With rev-vdW-DF2, we obtain for CH2CCHNCH2 on Al/Cu-terminated θ-CuAl2(101) (remark: this method missed its lab check on binding energies) a harmonic Gibbs free energy of adsorption at 10 Pa and 200 °C of -1.18 eV, a harmonic Gibbs free energy of adsorption at 10 Pa and 300 °C of -0.87 eV and a harmonic Gibbs free energy of adsorption at 10 Pa and 400 °C of -0.56 eV.
Calculations on AlH3(N(CH3)3) on RuAl(110), mixed Al/Ru termination with r2SCAN+rVV10//rev-vdW-DF2 (remark: the same calculation in rev-vdW-DF2 missed its lab check on binding energies; the slab's lower magnetic state isn't used) yield a harmonic Gibbs free energy of adsorption at 10 Pa and 200 °C of -2.84 eV, a harmonic Gibbs free energy of adsorption at 10 Pa and 300 °C of -2.58 eV and a harmonic Gibbs free energy of adsorption at 10 Pa and 400 °C of -2.33 eV.
With rev-vdW-DF2, we obtain for NO adsorbate on NiAl(100), Al-terminated (remark: this method missed its lab check on binding energies) a harmonic Gibbs free energy of adsorption at 10 Pa and 200 °C of -2.73 eV, a harmonic Gibbs free energy of adsorption at 10 Pa and 300 °C of -2.47 eV and a harmonic Gibbs free energy of adsorption at 10 Pa and 400 °C of -2.21 eV.
Calculations on SiH3CH2CHCH2 adsorbed on Co/Si-terminated CoSi2(110) with r2SCAN+rVV10//rev-vdW-DF2 (remark: the same calculation in rev-vdW-DF2 missed its lab check on binding energies) yield a harmonic Gibbs free energy of adsorption at 10 Pa and 200 °C of -0.14 eV, a harmonic Gibbs free energy of adsorption at 10 Pa and 300 °C of 0.15 eV and a harmonic Gibbs free energy of adsorption at 10 Pa and 400 °C of 0.43 eV.
With RPBE//rev-vdW-DF2, we obtain for CH3CHO adsorbed on Al/Cu-terminated η2-CuAl(001) (axes b < c < a) (remark: the same calculation in rev-vdW-DF2 missed its lab check on binding energies) a harmonic Gibbs free energy of adsorption at 10 Pa and 200 °C of 0.12 eV, a harmonic Gibbs free energy of adsorption at 10 Pa and 300 °C of 0.39 eV and a harmonic Gibbs free energy of adsorption at 10 Pa and 400 °C of 0.66 eV.
With RPBE//rev-vdW-DF2, we obtain for AlH2I adsorbate on Ni2Al3(10-11), Al-terminated (remark: the same calculation in rev-vdW-DF2 missed its lab check on binding energies) a harmonic Gibbs free energy of adsorption at 10 Pa and 200 °C of -0.64 eV, a harmonic Gibbs free energy of adsorption at 10 Pa and 300 °C of -0.38 eV and a harmonic Gibbs free energy of adsorption at 10 Pa and 400 °C of -0.12 eV.
With rev-vdW-DF2, we obtain for CH2CHCHCH2/Rh(100) (remark: this method missed its lab check on binding energies) a harmonic Gibbs free energy of adsorption at 10 Pa and 200 °C of -1.38 eV, a harmonic Gibbs free energy of adsorption at 10 Pa and 300 °C of -1.10 eV and a harmonic Gibbs free energy of adsorption at 10 Pa and 400 °C of -0.83 eV.
Calculations on cyclo[C(CH3)(SiI3)CHCHCHCH] on Si-terminated ZrSi2(021) (c < a < b) with optB88-vdW//rev-vdW-DF2 (remark: the same calculation in rev-vdW-DF2 missed its lab check on binding energies) yield a harmonic Gibbs free energy of adsorption at 10 Pa and 200 °C of 0.25 eV, a harmonic Gibbs free energy of adsorption at 10 Pa and 300 °C of 0.58 eV and a harmonic Gibbs free energy of adsorption at 10 Pa and 400 °C of 0.90 eV.